Calculated properties

| Formula | Case | Method | Remark | Optical permittivity along a | Optical permittivity along b | Optical permittivity along c |
|---|---|---|---|---|---|---|
| anatase TiO2 with 1 La for Ti and 1 Cl for O in 16 formula units | lowest arrangement found, stress-free, space group P1, the ideal anatase cell's axes a ≤ b | LDA | the same calculation in PBEsol on the r2SCAN+rVV10 structure missed its lab check | 6.40 | 6.37 | 5.82 |
| Zn-substituted perovskite CaTiO3 (1 Zn on Ca sites per 8 formula units) | σ = 0, Pm, pseudocubic axes sorted a ≤ b ≤ c | PBEsol on r²SCAN+rVV10 geometries | this method missed its lab check | 6.21 | 6.14 | 5.74 |
| perovskite SrZrO3 with 1 In substituting for Zr and 1 H interstitial per 8 formula units | zero-stress geometry in P1, lowest-energy atomic arrangement found, axes chosen so that apc ≤ bpc ≤ cpc | LDA | the same calculation in PBEsol on the r2SCAN+rVV10 structure missed its lab check | 4.58 | 4.58 | 4.51 |
| CaTiO3 in the perovskite structure with 2 Na and 2 Nb substituting for Ca and Ti, respectively, per 8 f.u. | SQS, no configurational averaging, zero stress, space group: P1, pseudocubic axes: a ≤ b ≤ c | LDA | the same calculation in PBEsol on the r2SCAN+rVV10 structure missed its lab check | 6.10 | 6.07 | 5.93 |